Within SevenNet-0 (machine-learned potential), HgZn₇Te₈ (Pm, no. 6) is found to have a heat of formation of -0.45 eV atom⁻¹.

Within GGA-PBEsol, TiTaSi₂ (Pmm2, no. 25) is found to have a heat of formation of -0.46 eV atom⁻¹.